First-principles data

| compound | space group | system | functional | remark | result |
|---|---|---|---|---|---|
| amorphous InGaZnO4 (cooled at 270 K/ps) | - | O atom (bonded to 1 In, 1 Ga and 1 Zn; 4.00 Å from the defect) at interstitial H (charge +1; as a hydroxyl; nearest metals Ga at 2.3 Å, Zn at 2.5 Å, Zn at 2.7 Å, In at 2.8 Å and In at 3.5 Å) | r2SCAN | not checked against measurements; a learned potential made the glass; includes a lasting rearrangement of the glass; without the cell's charged background, about 0.2 eV higher per unit of positive charge; with the core hole its sign may differ | initial-state contribution to the O 1s binding energy shift from the average over O atoms in the defect-free film 0.19 eV; initial-state oxygen 1s core-electron binding energy minus that of the same atom without the defect 0.00 eV |
| dissociation of Al(iPr-AMD)I2* into AlI₂* and iPr-AMD* on the Al/Co-terminated CoAl(110) surface | - | iPr-amd: N,N'-diisopropylacetamidinate | harmonic transition-state theory on r2SCAN+rVV10//rev-vdW-DF2 | the same calculation in rev-vdW-DF2 missed its lab check on barriers; an adsorbate has partly split; only an estimate, as no saddle converged; the slab's lower magnetic state isn't used; further bonds break past the saddle | log10(k_f/s⁻¹) at 200 °C -28.7; log10(k_f/s⁻¹) at 300 °C -21.8; log10(k_f/s⁻¹) at 400 °C -16.9 |
| HF₂⁻-mediated Si–N bond breaking in the Si(NH₂)₂(OH)-NHSiH₃ cluster model of silicon nitride in water | - | 3 further explicit waters, etchant at 1 mol/L, associative path | DLPNO-CCSD(T)/CBS//B3LYP-D4 plus ωB97M-V/SMD solvation | this method missed its lab check | Gibbs free energy of association of the separated reactants into the reactant complex at 25 °C 23.8 kJ/mol; Gibbs free energy of the first transition state (Si-F bond formation) relative to the separated reactants at 25 °C 45.5 kJ/mol; Gibbs free energy of the first intermediate (adduct) relative to the separated reactants at 25 °C -34.8 kJ/mol; relative Gibbs energy of the adduct INT2 (25 °C, separated reactants as zero) 52.9 kJ/mol; Gibbs free energy change for forming the third intermediate (adduct) from the isolated reactants at 25 °C 11.7 kJ/mol; Gibbs free energy of the product complex relative to the separated reactants at 25 °C -44.6 kJ/mol |
| Mo | Im3̄m | Cl–vacancy complex, Cl next to 9 Mo | PBEsol on rescaled r2SCAN geometries | not checked against measurements | interstitial Cl–vacancy binding energy without zero-point correction (positive = attractive) 6.11 eV; Cl–vacancy binding energy (relative to interstitial Cl, positive for attraction, with r2SCAN ZPE correction) 6.15 eV |
| bare monoclinic HfO2(-111) | - | C atom (bonded to 3 H and N, and to Hf of the surface) of intact adsorbed HfCp(NMe2)3, coverage 0.76 per nm² | PBEsol ΔSCF on r2SCAN+rVV10 geometries | not checked against measurements | C 1s binding energy shift vs. C bound to 3 H and N in HfCp(NMe2)3 vapor 0.15 eV |
| an N dangling bond (backed by two Ga and one Al) near the interface of Al2O3 on Al0.25Ga0.75N(0001) | - | 1.3 Å into the Al0.25Ga0.75N from interface 2, the N face, (000-1), of Al0.25Ga0.75N against Al2O3, Fermi level at the VBM of Al0.25Ga0.75N, against H2 molecules | HSE06 | one site in one model; not checked against measurements | defect formation energy from the H-passivated site, charge state 0 2.54 eV; defect formation energy from the H-passivated site, charge state -1 4.11 eV |
| perovskite SrTiO3 | - | (111) film clamped to the lattice of CaRuO3, space group P-1 | r2SCAN+rVV10 | not checked against measurements | strain energy E_strain relative to the zero-stress cell 59.7 meV per formula unit; mean in-plane stress σ_∥ (tension positive) -8.2 GPa; in-plane biaxial strain (tensile positive) -2.08 % |
| Si₀.₇₅Ge₀.₂₅ (001) 2x1, clean, fully strained to Si, in-plane strain −1.0% | - | reaction GeH4(g) → GeH3* + H* (dissociative adsorption) at the two atoms of one dimer (bare Si and bare Si), 2.36 nm² cell | transition-state theory on RPBE//r2SCAN+rVV10 | r2SCAN+rVV10 missed its lab check on barriers; one random arrangement of the alloy | log rate (base 10, s⁻¹ per free site) with the gas at 1 Torr as the initial state, at 400 °C -0.6; log rate (base 10, s⁻¹ per free site) with the gas at 1 Torr as the initial state, at 600 °C 0.3; log rate (base 10, s⁻¹ per free site) with the gas at 1 Torr as the initial state, at 800 °C 0.8; log rate (base 10, s⁻¹ per free site) with the gas at 1 Torr as the initial state, at 1000 °C 1.2 |
| a-SiO₂ with a surface OH coverage of 4.1 per nm² | - | reaction [C2H3O2]* + Ru(chd)(CO)3 → [C2H3O2]Ru(chd)(CO)2* + CO (Ru(chd)(CO)3 = tricarbonyl(1,3-cyclohexadiene)ruthenium) at a full inhibitor layer of acetic acid (bound by AcOH + OH* → C2H3O2* + H2O; 3.4 per nm²), 1.45 nm² cell | ωB97M-V//r2SCAN+rVV10 | not checked against measurements; from a constrained structure, not a true saddle; one patch of a glass that a learned potential made; the slab has a lower form | apparent activation energy relative to the separated reactants 0.91 eV; surface reaction barrier starting from the adsorbed state 1.71 eV |
| the reaction CH3CH2CH2CH* → CH3CH2CH2C* + H* on Al/Ir-terminated IrAl(110) | - | - | harmonic transition-state theory on rev-vdW-DF2 | this method missed its lab check on barriers | log10(k_f/s⁻¹) at 200 °C 8.1; log10(k_f/s⁻¹) at 300 °C 9.0; log10(k_f/s⁻¹) at 400 °C 9.7; log10 of the reverse reaction rate per site in s⁻¹ at unit coverages and 300 °C 2.8 |
| TiN(001)/a-HfO₂/TiN(001) MIM structure | - | O atom (bonded to 3 Hf at 2.07 to 2.18 Å; 4.1 Å into the amorphous HfO2 from the electrode's outer plane) in a stack | r2SCAN ΔSCF | atoms' shifts narrowly missed their lab check; one small model of the interface; the stack has a lower, rebuilt form; the shift's zero is unsure by a few tenths of an eV | O 1s binding energy shift relative to the average in amorphous HfO₂ at 3 to 5.5 Å from the metal -0.21 eV |
| reaction Rh(C2H4)2Cp(g) + 9/2 N2H4(g) → Rh(s) + 9 HCN(g) + 11 H2(g) | - | - | ωB97M(2) with measured sublimation enthalpies | the same calculation in ωB97M-V missed its lab check | enthalpy change of the reaction at 298 K 6.13 eV |